r²SCAN predicts that Fe5Pd7 (space group C2/m) has a density of 10.12 g/cm³, an energy above competing phases of 32 meV/atom, a cohesive energy of 4.44 eV/atom and a states at Fermi level of 0.64 per eV per atom.
r²SCAN gives Ni13Ga3Ge6 (space group P3121) a mean energy of a set of vacancies of 0.25 eV.